Simulation summary

[MS-B86bl] Hf4 Pt1 Se6 Te4 in P3m1: electronic density of states near the Fermi level (within about 0.4 eV) = 0.197 states/eV per atom
[LDA] Ni-In-Al compound Ni3InAl2 in P4/mmm, (110) surface, 4.1 Å thin film: work function Φ = 4.8 eV